First-principles data

We ran HISS + transition-state theory with a kT/h prefactor on an O-vacancy defect near the Al-doped HfO2/SiO2/Si(001) interfaces (0.8 Å into the amorphous SiO2 from interface 2, the first interface of SiO2 with HfO2, total charge +1, reaction: among the atoms of Si-H-Si, a step that breaks Si-H, O-Si and Hf-O and forms Si-Si, O-Hf, O-Hf, O-H, O-Hf and O-Al) (remark: one path at one site in one model; a more direct path may be much lower; an end point may not be fully relaxed; may include a change elsewhere in the stack; the products have a lower arrangement; not checked against measurements) and found that its log10(k_reverse [s⁻¹]) at 125 °C, incl. ZPE is -6.0 and its log10(k_reverse [s⁻¹]) at 400 °C, incl. ZPE is 2.0. When a regular N atom near the interface of nitrided SiO2 on the polar faces of 4H-SiC (1.0 Å into the 4H-SiC from interface 2, the C face, (000-1), of 4H-SiC against nitrided SiO2, total charge +1, reaction: H in a bond of the channel → H on the interface's N) is calculated with r2SCAN + transition-state theory with a kT/h prefactor (remark: one path at one site in one model; not checked against measurements), the log10(k_reverse [s⁻¹]) at 125 °C, incl. ZPE is 5.4 and the log10(k_reverse [s⁻¹]) at 400 °C, incl. ZPE is 8.7. We ran r2SCAN+rVV10 + transition-state theory with a kT/h prefactor on a regular Si–Si linkage near the (001) Si/SiO2 interface (model #3) (1.6 Å into the Si from interface 1, total charge 0, reaction: Si-Si + H2S → Si-SH + H-Si) (remark: one path at one site in one model; an end point may not be fully relaxed; more than one step, with one saddle converged; the products have a lower arrangement; not checked against measurements) and found that its log10(k_reverse [s⁻¹]) at 125 °C, incl. ZPE is 0.7 and its log10(k_reverse [s⁻¹]) at 400 °C, incl. ZPE is 5.9. When V_O near the SiO2/Si0.75Ge0.25(001) interface, Si0.75Ge0.25 strained to Si (5.7 Å into the amorphous SiO2 from interface 1, total charge 0, reaction: Si-Si + a free H atom → Si• + H-Si, or a bridge of H) is calculated with r2SCAN+rVV10 + transition-state theory with a kT/h prefactor (remark: one path at one site in one model; not checked against measurements), the log10(k_reverse [s⁻¹]) at 125 °C, incl. ZPE is -5.4 and the log10(k_reverse [s⁻¹]) at 400 °C, incl. ZPE is 2.3.